DFT results

| Crystal | Case | Functional | Remark | Result |
|---|---|---|---|---|
| BCl3 on bare beta-Mo2N(001) | 0.69 intact molecules per nm² | vdW-DF2 | the surface is metastable, as it has a lower form; at best metastable, as a reacted form is lower in r2SCAN+rVV10 | shortest adsorbate–surface B–Mo distance 2.30 Å |
| gaseous TiCl3(O2CH) | name: trichloro(formato)titanium | ωB97M-V//ωB97X-D3(BJ) | - | Ti 3d character of the excess-electron orbital in the relaxed anion 75 %; Cl 3p character of the excess-electron orbital in the relaxed anion 15 %; proportion of the added electron's orbital lying outside the occupied shells of the free atoms at the optimized anion geometry 8 %; √⟨r²⟩ of the excess-electron orbital at the anion's equilibrium structure 1.3 Å |
| MoO(OH)Cl2* → MoOCl2* + OH* on hex. MoSi2(10-11) (Si-term.) | - | optB88-vdW//rev-vdW-DF2 | this method puts whole depositions too far uphill | Δ_rE for separately adsorbed species -0.91 eV |
| supported Mn_6 cluster on bare GaN(10-10) | lowest-energy geometry found, no chemical reaction with the support | r2SCAN+rVV10 | this method missed its lab check; a larger cell may hold a lower, longer shape; the flat form isn't level | per-atom dissociation energy of the supported cluster into isolated adatoms 0.37 eV; E_(N−1) + E_1 − E_N (adsorbed clusters and isolated adatom) 0.18 eV; binding energy per atom relative to free atoms (positive = bound) 2.88 eV; energy to split into supported clusters of 4 and 2 atoms 1.07 eV; energy to split into supported clusters of 3 and 3 atoms 1.67 eV |